First-principles data

Calculations on the (001) surface of MnSe [Fm-3m] (13.1 Å film) with PBE (remark: not the ground state) yield an electron work function of 3.9 eV.

Calculations on a (0001) film of NbSi2 (about 9 Å thick, with Cr for the outermost Nb) with PBEsol yield an electron work function of 4.6 eV.